## Mn2Ni9Te in P4/mmm
r²SCAN + SOC results
magneto-crystalline anisotropy energy density K_MCA: 0.032 MJ/m³
E_MAE: 0.0028 meV per magnetic atom

## Ti4CrAu3 in P4/mmm
r²SCAN + SOC results
magneto-crystalline anisotropy energy density K_MCA: 0.16 MJ/m³
E_MAE: 0.044 meV per magnetic atom

## MnRh6Cu in P4/mmm
r²SCAN + SOC results
magneto-crystalline anisotropy energy density K_MCA: 0.47 MJ/m³
E_MAE: 0.31 meV per magnetic atom

## Zr8Co2IrCu in C222
r²SCAN + SOC results
magneto-crystalline anisotropy energy density K_MCA: 0.015 MJ/m³
E_MAE: 0.011 meV per magnetic atom

## Ni3Pt2Au in P4/mmm
r²SCAN + SOC results
magneto-crystalline anisotropy energy density K_MCA: 2.92 MJ/m³
E_MAE: 0.49 meV per magnetic atom
μ₀H_a: 15 T
magnetic hardness parameter √(K/(μ₀M_s²)): 3.95
BH_max limit: 47 kJ/m³

## MnRhPd2 in P4/mmm
r²SCAN + SOC results
magneto-crystalline anisotropy energy density K_MCA: -0.32 MJ/m³
E_MAE: -0.12 meV per magnetic atom

## MgCrF6 in P312
r²SCAN + SOC results
magneto-crystalline anisotropy energy density K_MCA: -0.72 MJ/m³
E_MAE: -0.40 meV per magnetic atom

## MgMnF6 in P-31c
r²SCAN + SOC results
magneto-crystalline anisotropy energy density K_MCA: -0.11 MJ/m³
E_MAE: -0.063 meV per magnetic atom

## diiron arsenide in F-43m
r²SCAN + SOC results
magneto-crystalline anisotropy energy density K_MCA: -0.47 MJ/m³
E_MAE: -0.063 meV per magnetic atom

## YSc3Fe8 in R3m
r²SCAN + SOC results
magneto-crystalline anisotropy energy density K_MCA: 0.15 MJ/m³
E_MAE: 0.022 meV per magnetic atom
μ₀H_a: 0.43 T
magnetic hardness parameter √(K/(μ₀M_s²)): 0.49
BH_max limit: 160 kJ/m³

## iron digermanide in I4/mcm
r²SCAN + SOC results
magneto-crystalline anisotropy energy density K_MCA: -0.27 MJ/m³
E_MAE: -0.071 meV per magnetic atom

## V6FeRu in Cmmm
r²SCAN + SOC results
magneto-crystalline anisotropy energy density K_MCA: 0.0058 MJ/m³
E_MAE: 0.0037 meV per magnetic atom

## Sc4FeAg3 in P4/mmm
r²SCAN + SOC results
magneto-crystalline anisotropy energy density K_MCA: -0.12 MJ/m³
E_MAE: -0.12 meV per magnetic atom

## Fe2NiPt3 in P4/mmm
r²SCAN + SOC results
magneto-crystalline anisotropy energy density K_MCA: 5.35 MJ/m³
E_MAE: 0.91 meV per magnetic atom
μ₀H_a: 11 T
magnetic hardness parameter √(K/(μ₀M_s²)): 2.13
BH_max limit: 294 kJ/m³

## SrVRh2 in P4/mmm
r²SCAN + SOC results
magneto-crystalline anisotropy energy density K_MCA: 0.011 MJ/m³
E_MAE: 0.0050 meV per magnetic atom

## Mn2TaSe6 in C2/m
r²SCAN + SOC results
magneto-crystalline anisotropy energy density K_MCA: 0.14 MJ/m³
E_MAE: 0.085 meV per magnetic atom
μ₀H_a: 0.85 T
magnetic hardness parameter √(K/(μ₀M_s²)): 1.03